{"compound": "triclinic KGaAs2O7", "space_group": "P-1, #2", "method": "r2SCAN meta-GGA", "E_f [eV/atom]": -1.68}